Computed values

Sc4FeRu [P4/mmm] by r2SCAN+SOC -> magnetocrystalline anisotropy K 0.057 MJ/m³, E_MAE 0.042 meV per magnetic atom
CuRhSnS4 [Imma] by HSE06+SOC -> intrinsic Seebeck coefficient along the a axis at 900 K -532 μV/K, Seebeck coefficient Sb of the undoped material at 900 K -619 μV/K, Sc (undoped, 900 K) -599 μV/K
SmIr4B4 [P4_2/n] by DFT (r2SCAN) -> EFG tensor eigenvalue Vzz for Ir -11.2 ×10²¹ V/m², (Vxx − Vyy)/Vzz at the Ir site 0.99, size of the Ir NMR quadrupolar coupling CQ 221 MHz, highest zero-field quadrupole resonance frequency of the Ir nuclei 127 MHz
AgTeSeO6 [C2/c] by DFT (r2SCAN) -> density of states at the Fermi energy including spin-orbit interaction 0.16 per eV per atom
AgCuNiF6 [P-31c], evaluated at temperature T = 300 K by r2SCAN+U -> κ_lat (a axis) 3.2 W/(m·K), lattice contribution to the b-axis thermal conductivity 3.2 W/(m·K), lattice thermal conductivity κl in the c direction 1.7 W/(m·K)
cubic PbS (110)/orthorhombic InOF (101) interface by r2SCAN+rVV10 with HSE06 band edges (remark: this method missed its lab check) -> conduction band lineup (PbS measured from InOF) -0.13 eV
Ge2As2Te5 [P-3m1], negative charge carriers (e⁻) by HSE06+SOC -> maximum S²σ/τ at 300 K 36 ×10¹⁰ W/(m K² s), maximum S²σ/τ at 600 K 110 ×10¹⁰ W/(m K² s), maximum S²σ/τ at 900 K 180 ×10¹⁰ W/(m K² s)
Ti2Pt2InSb [I-42d] by HSE06+SOC -> intrinsic Seebeck coefficient along the a axis at 600 K -46 μV/K, intrinsic Seebeck coefficient along the a axis at 900 K -80 μV/K
Na2FeO3 [P-1] by DFT (r2SCAN) -> antiferromagnetic ordering temperature 159 K, mean-field estimate of the ordering temperature 379 K, θCW -408 K, spin-wave bandwidth 50 meV, maximum spin wave speed c_max 18 km/s
BaAuAlSn2 [I4mm], 197Au Mössbauer spectrum by DFT (r2SCAN) -> QS(Au) -1.09 mm/s, EFG tensor eigenvalue Vzz for Au -10.2 ×10²¹ V/m², (Vxx − Vyy)/Vzz at the Au site 0.00
Zr2Ni2AlBi [I-42d] by DFT (r2SCAN) -> polaronic hole mass 2.1 m_e
PtS2 [Fd-3m] by DFT (r2SCAN) -> Fröhlich polaron coupling constant for holes 0.218, hole-polaron binding energy Eb 8.7 meV, polaronic hole mass 2.2 m_e
YFe2Ge2 [I4/mmm] by r2SCAN+SOC -> magnetocrystalline anisotropy K -0.74 MJ/m³, E_MAE -0.19 meV per magnetic atom
half-Heusler TiRhSb [F-43m], holes by HSE06+SOC -> S at carrier concentration 1e+18 cm⁻³ and T = 600 K 699 μV/K, S at carrier concentration 1e+19 cm⁻³ and T = 600 K 501 μV/K, S at carrier concentration 1e+20 cm⁻³ and T = 600 K 307 μV/K, S at carrier concentration 1e+21 cm⁻³ and T = 600 K 138 μV/K
Pt6In5B2 [P-62m] by DFT (r2SCAN) -> EFG tensor eigenvalue Vzz for Pt 13.3 ×10²¹ V/m², (Vxx − Vyy)/Vzz at the Pt site 0.99
amorphous Al42.86N14.29O42.86 (at.%), Ag_i center, mean across sites by DFT (r2SCAN) (remark: the same calculation in HSE06 failed its lab check in oxides; a learned potential made the glass) -> (2+/1+) defect level above the top of the valence band -0.03 eV, (1+/0) defect level above the top of the valence band 3.05 eV, (0/1-) defect level above the top of the valence band 2.79 eV, (1+/1-) defect level above the top of the valence band 2.92 eV